Relaxed structures from a DFT study of a Si vacancy near the interface of SiO2 on Si(111)

They can include metastable forms and reference structures, such as a clean host or a free molecule. Learned potentials proposed many of the starting structures, and made any amorphous part.

A periodic cell (H6O85Si181, charge -2), relaxed in r2SCAN:
272
Lattice="11.5491 0 0 0 13.3358 0 -0.2515 0.7446 30.4363" pbc="T T T"
O 9.951 0.087 0.198
Si 11.526 0.528 0.248
Si 8.342 13.03 0.542
Si 9.555 3.631 0.581
Si 9.266 10.597 0.61
Si 1.747 10.3 0.694
Si 5.526 10.358 0.717
Si 3.909 0.385 0.796
Si 2.043 3.547 0.768
Si 3.785 6.934 0.753
Si 7.59 6.859 0.845
Si 11.516 7.066 0.754
Si 5.839 3.452 0.851
Si 7.502 9.169 1.336
Si 1.811 12.581 1.297
Si 7.825 2.194 1.367
Si -0.009 2.586 1.376
Si 1.869 5.828 1.487
Si 9.601 5.837 1.455
Si 3.673 9.171 1.498
Si 11.265 9.368 1.452
Si 5.929 12.536 1.454
Si 5.687 5.725 1.561
Si 3.891 2.507 1.765
Si 9.482 12.499 3.546
Si 7.692 2.443 3.744
Si 7.581 9.193 3.736
Si 1.788 12.51 3.711
Si 11.457 2.472 3.767
Si 1.855 5.8 3.846
Si 9.572 5.822 3.814
Si 3.736 9.165 3.843
Si 11.422 9.213 3.802
Si 5.708 12.481 3.801
Si 5.688 5.817 3.893
Si 3.809 2.489 4.048
Si 11.366 11.456 4.534
Si 9.561 1.288 4.572
Si 1.821 1.363 4.606
Si 5.769 1.352 4.633
Si 7.643 4.674 4.563
Si 11.47 4.682 4.602
Si 1.793 8.052 4.575
Si 5.686 8.068 4.597
Si 9.504 8.065 4.559
Si 3.729 11.416 4.554
Si 7.659 11.406 4.572
Si 3.77 4.731 4.705
Si 9.555 1.369 6.932
Si 7.635 4.702 6.929
Si 1.823 8.043 6.936
Si 9.522 8.049 6.937
Si 3.743 11.382 6.933
Si 7.61 11.358 6.93
Si 11.453 11.388 6.903
Si 1.82 1.353 6.974
Si 5.729 1.355 6.981
Si 3.768 4.719 7.033
Si 11.468 4.7 6.959
Si 5.687 8.054 6.959
Si 7.643 0.236 7.747
Si 3.77 0.262 7.749
Si 5.716 3.59 7.737
Si 9.542 3.585 7.734
Si 7.605 6.925 7.741
Si 11.452 6.931 7.729
Si 1.81 10.266 7.718
Si 5.677 10.277 7.739
Si 9.539 10.271 7.736
Si 11.444 0.243 7.768
Si 1.832 3.584 7.757
Si 3.754 6.951 7.755
Si 3.767 0.255 10.122
Si 1.838 3.586 10.11
Si 5.721 3.588 10.085
Si 9.542 3.597 10.085
Si -0.078 6.926 10.096
Si 3.764 6.93 10.107
Si 7.61 6.925 10.114
Si 1.817 10.237 10.08
Si 5.681 10.261 10.102
Si 9.544 10.258 10.107
Si 7.624 13.57 10.101
Si 11.444 13.573 10.127
Si 3.787 2.504 10.869
Si 7.636 2.458 10.875
Si 11.447 2.474 10.876
Si 1.846 5.808 10.902
Si 5.677 5.799 10.898
Si 9.548 5.82 10.879
Si 11.448 9.132 10.929
Si 3.748 9.151 10.877
Si 7.615 9.156 10.897
Si 1.829 12.45 10.872
Si 5.695 12.474 10.915
Si 9.517 12.467 10.949
Si 7.651 2.45 13.226
Si -0.094 2.472 13.221
Si 3.803 2.526 13.22
Si 9.57 5.818 13.231
Si 3.749 9.138 13.221
Si 1.821 12.427 13.22
Si 1.864 5.802 13.271
Si 5.676 5.781 13.265
Si 7.624 9.148 13.266
Si 11.437 9.113 13.313
Si 5.693 12.469 13.287
Si 9.492 12.469 13.326
Si 1.873 1.354 13.838
Si 7.652 4.681 13.945
Si 5.702 1.387 14.01
Si -0.066 4.685 14.029
Si 5.682 8.026 13.96
Si 3.754 11.343 14.032
Si 9.559 1.371 14.112
Si 1.852 8.021 14.063
Si 9.495 7.997 14.136
Si 11.418 11.351 14.061
Si 3.756 4.709 14.182
Si 7.575 11.334 14.181
Si 1.911 1.321 16.122
Si 7.683 4.638 16.265
Si 5.677 8.012 16.285
Si 5.699 1.392 16.353
Si -0.028 4.686 16.383
Si 1.866 8.022 16.425
Si 3.724 11.324 16.385
Si 11.359 11.334 16.421
Si 9.589 1.385 16.51
Si 9.454 7.922 16.542
Si 3.76 4.705 16.639
Si 7.531 11.3 16.608
Si 3.782 13.569 17.039
Si 1.749 10.263 17.123
Si 0.049 13.591 17.061
Si 1.803 3.417 17.168
Si 5.792 3.613 17.171
Si 7.427 6.76 17.198
Si -0.055 6.904 17.18
Si 7.588 13.614 17.157
Si 9.608 3.654 17.255
Si 3.832 7.022 17.327
Si 5.537 10.127 17.292
Si 9.477 10.142 17.322
H 3.732 13.627 18.52
O 0.527 13.741 18.645
O 1.527 2.942 18.748
O 7.384 0.488 18.784
O 6.135 3.828 18.786
O 6.894 6.422 18.756
O 1.628 10.329 18.76
O 9.74 3.883 18.899
O 4.111 7.406 18.939
O 5.22 9.819 18.91
O 9.55 9.947 18.977
Si 0.133 6.825 19.51
Si 1.158 1.585 19.558
Si 6.555 5.115 19.69
H 1.17 5.853 19.933
Si 4.511 8.697 19.875
O 10.214 6.277 20.041
O 0.556 8.299 20.105
O 7.906 11.621 20.094
Si 7.98 13.23 20.144
Si 9.529 4.803 20.231
Si 1.583 9.564 20.176
O 2.46 1.017 20.328
O 9.509 13.697 20.322
Si 8.876 10.36 20.388
O 7.933 4.844 20.495
O 3.113 9.177 20.54
O 0.046 1.887 20.685
O 5.307 5.287 20.725
O 5.514 8.444 21.147
O 7.981 9.194 21.055
O 1.073 10.632 21.272
Si 10.572 0.871 21.419
O 7.157 13.785 21.38
O 10.204 4.183 21.547
O 10.007 10.743 21.461
O 4.709 1.355 21.551
Si 3.114 1.441 21.735
O -0.181 12.917 21.979
O 2.705 2.973 22.095
Si 6.704 9.109 22.055
Si -0.159 11.302 22.063
Si 5.187 5.458 22.336
Si 5.991 0.851 22.381
O 9.878 1.773 22.58
O 1.469 7.131 22.59
O 6.294 10.577 22.598
O 6.65 6.032 22.694
O 3.951 6.422 22.786
Si 10.419 3.29 22.869
O 2.578 13.818 22.938
H 0.742 7.607 22.998
O 5.08 4.084 23.19
O 0.407 3.145 23.257
O 5.542 12.936 23.263
O 6.577 1.979 23.355
O 7.11 8.351 23.447
Si 1.965 3.382 23.487
Si 2.533 6.425 23.594
O -0.049 10.876 23.603
O 2.209 4.889 23.909
Si 6.026 11.535 23.871
Si 7.045 6.839 24.026
O 9.758 4.013 24.134
Si 6.021 3.225 24.196
Si 2.33 0.795 24.53
O 8.45 6.29 24.645
O 2.486 2.401 24.666
O 7.29 4.006 24.777
O 4.809 11.026 24.793
O 7.326 11.74 24.818
O 2.283 11.021 24.9
Si 0.722 10.646 24.998
O 0.833 13.755 24.979
Si 8.692 4.726 25.091
O 5.816 6.564 25.063
O 2.393 7.13 25.052
H 9.951 13.337 25.206
O 0.666 9.07 25.303
O 3.424 13.307 25.39
O 5.151 2.761 25.464
Si 3.568 11.699 25.588
Si 11.207 13.152 25.933
Si 1.508 7.961 26.127
O 0.039 11.576 26.122
Si 7.533 11.999 26.414
O 9.151 4.597 26.631
Si 5.792 6.244 26.663
O 7.525 13.576 26.745
O 8.93 11.303 26.838
Si 5.226 3.223 27.019
O 5.935 4.686 27.049
O 0.356 7.19 26.983
O 7.096 7.04 27.128
O 2.538 8.591 27.197
O 6.347 11.312 27.243
O 3.749 11.415 27.167
O 4.42 6.767 27.3
O 11.114 13.845 27.386
O 3.756 3.375 27.628
O 8.572 2.349 27.825
O 10.614 9.423 27.773
O 6.021 2.11 27.859
O 10.994 3.134 27.903
Si 9.468 3.672 27.942
Si 7.4 1.271 28.002
O 1.686 1.865 27.976
Si 3.826 8.072 28.038
O 4.954 9.221 27.993
Si 5.023 10.837 28.006
O 9.491 7.083 28.122
Si 10.915 7.85 28.101
Si 9.281 10.311 28.072
O 8.053 9.258 28.209
Si 7.984 7.65 28.301
Si 0.118 1.705 28.353
Si 2.819 2.714 28.755
O 9.206 4.441 29.34
O 9.393 11.163 29.418
O 7.476 13.83 29.399
O 3.431 7.688 29.535
O 5.028 11.345 29.518
O 3.647 1.645 29.646
O 2.115 3.915 29.606
O 0.025 7.725 29.557
H 1.53 10.939 29.638
O 7.253 7.247 29.661
H 5.357 4.262 29.813

A periodic cell (H6O85Si181, charge +2), relaxed in r2SCAN:
272
Lattice="11.5491 0 0 0 13.3358 0 -0.2515 0.7446 30.4363" pbc="T T T"
Si 0.279 0.513 0.26
Si 9.536 3.621 0.525
Si 1.802 10.255 0.643
Si 9.362 10.518 0.624
Si 7.752 13.224 0.605
Si 3.864 0.438 0.75
Si 2.015 3.517 0.711
Si 3.75 6.859 0.693
Si 11.5 7.015 0.715
Si 5.509 10.293 0.66
Si 5.788 3.471 0.807
Si 7.598 6.845 0.804
O 8.977 12.125 0.995
Si 7.513 9.178 1.304
Si 1.888 12.513 1.326
Si 7.779 2.261 1.382
Si 11.474 2.513 1.357
Si 11.342 9.328 1.448
Si 5.677 5.736 1.544
Si 1.827 5.787 1.488
Si 9.587 5.812 1.459
Si 3.681 9.094 1.478
Si 5.696 12.463 1.488
Si 3.848 2.524 1.76
Si 7.595 9.127 3.708
Si 1.854 12.518 3.727
Si 7.651 2.446 3.76
Si 11.508 2.479 3.756
Si 1.867 5.771 3.84
Si 9.579 5.793 3.81
Si 3.752 9.133 3.821
Si 11.449 9.131 3.793
Si 5.675 12.499 3.836
Si 5.683 5.798 3.876
Si 3.807 2.489 4.042
Si 9.548 12.468 4.191
Si 1.84 1.356 4.636
Si 9.575 1.408 4.606
Si 7.64 4.68 4.572
Si 11.482 4.681 4.615
Si 1.827 8.014 4.586
Si 5.691 8.039 4.598
Si 9.516 8.031 4.572
Si -0.021 11.344 4.582
Si 7.57 11.318 4.588
Si 3.744 11.368 4.585
Si 5.753 1.355 4.669
Si 3.776 4.72 4.718
Si 7.634 4.692 6.937
Si 1.838 8.015 6.943
Si 9.534 8.023 6.945
Si 1.839 1.351 6.998
Si 5.726 1.354 7.011
Si 9.564 1.356 6.998
Si 3.777 4.708 7.043
Si 11.483 4.682 6.969
Si 5.702 8.036 6.958
Si 3.756 11.371 6.956
Si 7.629 11.351 6.979
Si 11.467 11.372 6.976
Si 9.549 3.595 7.749
Si 11.466 6.914 7.739
Si 1.841 10.231 7.739
Si 5.681 10.253 7.749
Si 3.778 0.249 7.774
Si 7.64 0.232 7.77
Si 11.47 0.24 7.792
Si 1.846 3.579 7.778
Si 5.722 3.588 7.76
Si 3.771 6.938 7.766
Si 7.615 6.913 7.753
Si 9.551 10.238 7.755
Si 3.778 0.251 10.144
Si 1.85 3.58 10.127
Si 5.73 3.586 10.105
Si 9.551 3.586 10.103
Si -0.065 6.916 10.104
Si 3.778 6.923 10.115
Si 7.62 6.918 10.124
Si 1.825 10.232 10.099
Si 5.702 10.259 10.116
Si 9.555 10.251 10.129
Si 7.633 13.566 10.126
Si 11.456 13.569 10.153
Si -0.087 2.472 10.89
Si 3.8 2.501 10.886
Si 7.645 2.454 10.89
Si 1.861 5.805 10.912
Si 5.691 5.796 10.912
Si 9.561 5.815 10.883
Si -0.088 9.121 10.94
Si 3.766 9.145 10.877
Si 7.628 9.148 10.909
Si 1.843 12.445 10.887
Si 5.705 12.47 10.933
Si 9.53 12.461 10.963
Si 7.66 2.448 13.239
Si -0.085 2.473 13.234
Si 3.813 2.529 13.234
Si 9.582 5.817 13.233
Si 3.76 9.146 13.222
Si 1.83 12.428 13.234
Si 1.877 5.804 13.277
Si 5.685 5.783 13.274
Si -0.102 9.115 13.322
Si 7.636 9.154 13.277
Si 5.705 12.472 13.303
Si 9.501 12.471 13.341
Si 1.886 1.357 13.847
Si 7.666 4.683 13.945
Si 5.713 1.39 14.025
Si -0.052 4.69 14.033
Si 5.696 8.03 13.959
Si 3.768 11.347 14.041
Si 9.572 1.373 14.125
Si 1.868 8.025 14.065
Si 9.509 7.998 14.136
Si -0.117 11.354 14.073
Si 3.769 4.714 14.193
Si 7.589 11.338 14.199
Si 1.92 1.329 16.13
Si 7.694 4.644 16.259
Si 5.684 8.027 16.278
Si 5.702 1.402 16.366
Si -0.017 4.702 16.382
Si 1.874 8.033 16.423
Si 3.734 11.336 16.39
Si 11.367 11.345 16.429
Si 9.595 1.396 16.518
Si 9.471 7.929 16.533
Si 3.768 4.717 16.643
Si 7.544 11.316 16.624
Si 1.764 10.274 17.131
Si 0.063 13.604 17.073
Si 3.792 13.579 17.052
Si 1.816 3.43 17.172
Si 5.806 3.628 17.173
Si 7.447 6.774 17.181
Si -0.04 6.918 17.183
Si 7.597 13.634 17.178
Si 9.625 3.67 17.259
Si 3.848 7.039 17.33
Si 5.554 10.141 17.299
Si 9.494 10.144 17.322
H 3.736 13.632 18.532
O 1.538 2.961 18.743
O 6.916 6.447 18.731
O 0.533 13.765 18.65
O 7.39 0.527 18.796
O 6.154 3.853 18.776
O 1.639 10.337 18.76
O 9.751 3.905 18.892
O 4.125 7.426 18.931
O 5.231 9.835 18.905
O 9.573 9.923 18.964
Si 0.155 6.839 19.518
Si 1.168 1.609 19.568
Si 6.573 5.147 19.676
H 1.193 5.857 19.908
Si 4.524 8.714 19.879
O 10.231 6.297 20.032
O 7.95 11.638 20.022
O 0.576 8.31 20.111
Si 7.993 13.243 20.148
Si 9.541 4.827 20.227
Si 1.598 9.579 20.184
O 2.472 1.04 20.328
O 9.506 13.751 20.341
Si 8.897 10.373 20.367
O 7.945 4.874 20.483
O 3.127 9.191 20.541
O 0.058 1.922 20.69
O 5.317 5.343 20.69
O 7.989 9.228 21.046
O 5.53 8.464 21.143
O 1.092 10.65 21.276
Si 10.588 0.904 21.429
O 10.024 10.771 21.433
O 7.152 13.717 21.403
O 10.209 4.204 21.541
O 4.717 1.329 21.561
Si 3.124 1.44 21.744
Si 6.715 9.145 22.044
Si -0.148 11.329 22.045
O -0.163 12.943 21.964
O 2.739 2.97 22.13
Si 5.202 5.507 22.299
Si 6.001 0.844 22.393
O 1.434 6.974 22.546
O 9.933 1.803 22.614
O 6.288 10.613 22.584
O 6.668 6.078 22.668
O 3.961 6.457 22.76
Si 10.454 3.332 22.868
H 0.646 7.378 22.917
O 2.568 13.809 22.937
O 5.114 4.118 23.128
O 6.605 2.002 23.327
O 0.442 3.258 23.264
O 5.554 12.972 23.34
O 7.126 8.399 23.444
Si 2.007 3.398 23.518
Si 2.549 6.405 23.577
O -0.065 10.913 23.593
Si 6.021 11.54 23.875
O 2.348 4.871 24
Si 7.056 6.882 23.999
Si 6.037 3.259 24.136
O 9.774 4.05 24.13
Si 2.305 0.784 24.52
O 2.463 2.38 24.695
O 8.444 6.323 24.655
O 7.292 4.027 24.772
O 4.805 11.022 24.803
O 7.327 11.706 24.837
O 2.265 10.984 24.907
O 5.815 6.603 25.029
O 2.376 7.183 25.001
Si 0.694 10.647 24.979
O 0.798 13.757 24.968
Si 8.692 4.755 25.061
H 9.903 13.335 25.208
O 0.594 9.08 25.306
O 5.138 2.816 25.403
O 3.378 13.288 25.403
Si 3.546 11.684 25.572
Si 11.175 13.137 25.898
Si 1.48 7.978 26.081
O 0.013 11.572 26.119
Si 7.515 11.964 26.421
O 9.149 4.596 26.616
Si 5.776 6.295 26.617
O 7.481 13.541 26.785
Si 5.21 3.285 26.94
O 8.922 11.308 26.888
O 5.927 4.74 27.034
O 0.345 7.19 26.961
O 7.044 7.142 27.115
O 2.498 8.607 27.179
O 3.733 11.404 27.162
O 4.388 6.785 27.253
O 6.35 11.251 27.262
O 11.079 13.829 27.377
O 3.739 3.403 27.578
O 5.999 2.174 27.805
O 8.575 2.328 27.826
Si 7.347 1.313 27.947
Si 9.445 3.674 27.907
O 10.628 9.442 27.851
O 1.67 1.854 27.97
O 10.974 3.126 27.977
Si 3.774 8.062 28.005
Si 4.996 10.82 27.987
O 9.471 7.099 28.072
Si 10.907 7.843 28.069
O 4.901 9.212 28.078
Si 9.297 10.333 28.114
Si 0.1 1.682 28.297
Si 7.973 7.673 28.285
O 8.077 9.287 28.349
Si 2.816 2.735 28.692
O 9.16 4.442 29.314
O 7.393 13.949 29.414
O 3.361 7.619 29.498
O 0.004 7.657 29.538
O 9.42 11.244 29.454
O 5.022 11.379 29.501
O 3.642 1.668 29.61
O 2.119 3.931 29.565
O 7.266 7.197 29.646
H 1.559 10.942 29.589
H 5.346 4.244 29.768

A periodic cell (H6O85Si181, net moment 2 μB), relaxed in r2SCAN:
272
Lattice="11.5491 0 0 0 13.3358 0 -0.2515 0.7446 30.4363" pbc="T T T"
Si 0.141 0.44 0.244
Si 9.557 3.607 0.543
Si 9.348 10.495 0.612
Si 7.73 13.218 0.591
Si 1.992 3.531 0.73
Si 3.762 6.886 0.717
Si 11.509 7.025 0.73
Si 1.801 10.274 0.665
Si 5.515 10.31 0.681
Si 3.829 0.423 0.762
Si 5.787 3.464 0.82
Si 7.599 6.841 0.82
O 8.907 12.078 0.924
Si 11.502 2.497 1.337
Si 7.508 9.168 1.321
Si 1.862 12.539 1.31
Si 7.787 2.254 1.383
Si 1.849 5.798 1.485
Si 9.594 5.809 1.461
Si 3.686 9.114 1.491
Si 11.339 9.337 1.455
Si 5.684 12.487 1.494
Si 5.681 5.731 1.552
Si 3.843 2.524 1.754
Si 11.483 2.469 3.741
Si 7.595 9.152 3.725
Si 1.832 12.51 3.72
Si 7.671 2.435 3.766
Si 1.866 5.78 3.842
Si 9.581 5.801 3.815
Si 3.753 9.143 3.836
Si 11.451 9.162 3.803
Si 5.689 12.488 3.843
Si 5.687 5.801 3.885
Si 3.803 2.485 4.038
Si 9.553 12.478 3.981
Si 1.827 1.355 4.622
Si 9.578 1.375 4.619
Si 7.644 4.674 4.57
Si 11.483 4.673 4.604
Si 1.822 8.023 4.588
Si 5.695 8.045 4.602
Si 9.52 8.043 4.569
Si 7.607 11.348 4.598
Si 3.738 11.383 4.583
Si 11.497 11.373 4.603
Si 5.754 1.355 4.66
Si 3.775 4.719 4.714
Si 7.641 4.692 6.938
Si 1.841 8.027 6.947
Si 9.537 8.034 6.945
Si 1.833 1.349 6.988
Si 5.732 1.352 7.005
Si 9.565 1.371 6.981
Si 3.778 4.709 7.041
Si 11.482 4.686 6.963
Si 5.702 8.042 6.964
Si 7.621 11.348 6.963
Si 3.758 11.372 6.958
Si 11.485 11.367 6.966
Si 7.618 6.916 7.75
Si 11.468 6.918 7.735
Si 9.554 10.253 7.749
Si 7.647 0.232 7.761
Si 11.463 0.239 7.786
Si 3.777 0.254 7.767
Si 1.844 3.578 7.771
Si 5.724 3.587 7.754
Si 9.553 3.593 7.756
Si 3.77 6.939 7.764
Si 1.841 10.241 7.753
Si 5.686 10.261 7.757
Si 3.779 0.253 10.138
Si 1.851 3.582 10.122
Si 5.733 3.586 10.101
Si 9.554 3.596 10.104
Si -0.063 6.921 10.102
Si 3.779 6.925 10.115
Si 7.623 6.921 10.123
Si 1.837 10.231 10.108
Si 5.698 10.258 10.12
Si 9.557 10.254 10.122
Si 7.636 13.567 10.116
Si 11.457 13.572 10.145
Si -0.088 2.473 10.889
Si 3.799 2.502 10.881
Si 7.648 2.455 10.885
Si 1.861 5.806 10.908
Si 5.691 5.797 10.907
Si 9.562 5.821 10.887
Si -0.087 9.127 10.938
Si 3.767 9.144 10.89
Si 7.63 9.152 10.908
Si 1.842 12.448 10.886
Si 5.707 12.472 10.929
Si 9.53 12.464 10.96
Si 7.664 2.45 13.235
Si -0.08 2.474 13.233
Si 3.816 2.529 13.231
Si 9.585 5.821 13.237
Si 3.765 9.142 13.232
Si 1.834 12.431 13.233
Si 1.879 5.806 13.277
Si 5.69 5.784 13.272
Si -0.098 9.117 13.32
Si 7.639 9.154 13.276
Si 5.707 12.473 13.3
Si 9.505 12.472 13.337
Si 1.886 1.357 13.847
Si 7.666 4.684 13.941
Si 5.714 1.391 14.019
Si -0.052 4.69 14.033
Si 5.697 8.03 13.961
Si 3.768 11.347 14.04
Si 9.572 1.374 14.12
Si 1.866 8.024 14.065
Si 9.511 8.002 14.136
Si -0.117 11.355 14.069
Si 3.77 4.713 14.186
Si 7.589 11.34 14.192
Si 1.925 1.331 16.131
Si 7.698 4.647 16.258
Si 5.692 8.026 16.281
Si 5.711 1.402 16.363
Si -0.014 4.698 16.385
Si 1.881 8.031 16.424
Si 3.737 11.335 16.392
Si 11.374 11.346 16.429
Si 9.602 1.395 16.516
Si 9.475 7.933 16.535
Si 3.774 4.717 16.639
Si 7.547 11.315 16.62
Si 3.795 13.579 17.046
Si 1.763 10.271 17.126
Si 0.062 13.605 17.069
Si 1.818 3.431 17.168
Si 5.805 3.627 17.165
Si 7.449 6.776 17.176
Si -0.04 6.916 17.179
Si 7.601 13.631 17.171
Si 9.621 3.666 17.251
Si 3.848 7.035 17.322
Si 5.552 10.14 17.294
Si 9.493 10.15 17.318
H 3.743 13.634 18.527
O 1.544 2.961 18.746
O 6.921 6.448 18.732
O 0.534 13.764 18.653
O 7.4 0.521 18.795
O 6.151 3.852 18.775
O 1.638 10.328 18.761
O 9.746 3.898 18.891
O 4.125 7.422 18.93
O 5.235 9.833 18.908
O 9.568 9.938 18.968
Si 0.153 6.831 19.51
Si 1.174 1.607 19.564
Si 6.571 5.147 19.667
H 1.189 5.849 19.908
Si 4.526 8.709 19.872
O 10.232 6.288 20.038
O 0.579 8.298 20.118
O 7.944 11.643 20.061
Si 9.535 4.82 20.222
Si 1.6 9.568 20.18
Si 7.997 13.251 20.152
O 2.477 1.039 20.329
O 9.514 13.747 20.349
Si 8.896 10.375 20.374
O 7.94 4.872 20.484
O 3.13 9.184 20.542
O 0.071 1.917 20.698
O 5.317 5.348 20.686
O 5.531 8.458 21.142
O 7.991 9.224 21.052
O 1.095 10.636 21.278
Si 10.601 0.896 21.432
O 10.027 10.761 21.442
O 7.158 13.754 21.4
O 10.193 4.19 21.539
O 4.716 1.343 21.569
Si 3.122 1.44 21.747
Si 6.713 9.138 22.045
Si -0.142 11.317 22.048
O -0.153 12.931 21.962
O 2.727 2.967 22.136
Si 5.203 5.507 22.293
Si 6.002 0.853 22.396
O 9.951 1.791 22.624
O 1.428 6.953 22.564
O 6.285 10.605 22.585
O 6.665 6.077 22.672
O 3.96 6.455 22.761
Si 10.444 3.329 22.871
H 0.656 7.383 22.938
O 2.571 13.805 22.938
O 5.116 4.113 23.113
O 0.434 3.294 23.27
O 5.556 12.964 23.321
O 6.597 1.998 23.35
O 7.121 8.393 23.448
Si 2.001 3.398 23.526
Si 2.555 6.397 23.59
O -0.056 10.902 23.596
Si 6.021 11.538 23.874
O 2.368 4.863 24.015
Si 7.049 6.877 24.007
Si 6.021 3.263 24.145
O 9.746 4.035 24.128
Si 2.297 0.774 24.521
O 2.442 2.371 24.697
O 8.44 6.316 24.654
O 7.273 4.031 24.785
O 4.805 11.024 24.8
O 7.327 11.709 24.83
O 2.27 10.98 24.912
O 5.809 6.598 25.035
O 2.383 7.178 25.01
Si 0.699 10.64 24.986
O 0.792 13.733 24.954
Si 8.681 4.748 25.075
H 9.907 13.313 25.203
O 0.606 9.07 25.303
O 5.094 2.834 25.393
O 3.379 13.286 25.4
Si 3.55 11.683 25.58
Si 11.174 13.131 25.909
Si 1.486 7.972 26.094
O 0.018 11.563 26.123
Si 7.52 11.971 26.417
O 9.149 4.6 26.621
Si 5.768 6.28 26.627
O 7.489 13.549 26.767
Si 5.167 3.277 26.943
O 8.924 11.304 26.871
O 5.901 4.723 27.033
O 0.35 7.181 26.965
O 7.055 7.096 27.12
O 2.502 8.606 27.185
O 3.74 11.407 27.166
O 4.386 6.786 27.259
O 6.35 11.267 27.254
O 11.077 13.827 27.371
O 3.708 3.403 27.59
O 5.958 2.144 27.77
O 8.529 2.354 27.809
O 10.622 9.424 27.815
Si 7.324 1.316 27.937
O 1.653 1.858 27.946
Si 9.438 3.671 27.92
O 10.953 3.104 27.964
Si 3.783 8.068 28.017
O 4.917 9.213 28.045
Si 5.006 10.823 27.995
O 9.476 7.084 28.083
Si 10.909 7.834 28.077
Si 9.292 10.314 28.092
Si 0.092 1.668 28.334
Si 7.974 7.654 28.288
O 8.066 9.268 28.289
Si 2.781 2.727 28.709
O 9.16 4.44 29.323
O 9.412 11.199 29.438
O 7.353 13.954 29.394
O 3.384 7.644 29.511
O 0.007 7.674 29.543
O 5.034 11.364 29.507
O 3.615 1.661 29.616
O 2.091 3.926 29.577
H 1.564 10.93 29.61
O 7.262 7.21 29.651
H 5.35 4.25 29.778
